transition-state theory on RPBE//r²SCAN+rVV10 gives the reaction In (adatom) + Si (top layer) → In (top layer) + Si (adatom) (an adatom's exchange into the top layer) on clean Si(001)-2×1 at an in-plane strain of −3.0% (cell cross-section 2.22 nm² parallel to the surface) (remark: not checked against measurements) a common logarithm of the reaction rate constant over the barrier (s⁻¹) at T = 400 °C of 2.9, a common logarithm of the reaction rate constant over the barrier (s⁻¹) at T = 600 °C of 5.3, a common logarithm of the reaction rate constant over the barrier (s⁻¹) at T = 800 °C of 6.8 and a common logarithm of the reaction rate constant over the barrier (s⁻¹) at T = 1000 °C of 7.8.